According to r²SCAN, HfBe (Cmcm, #63) has a DOS at E_F of 0.84 per eV per atom.
According to r²SCAN, Hf5TiIn4 (P4/mmm, #123) has a DOS at E_F of 0.77 per eV per atom.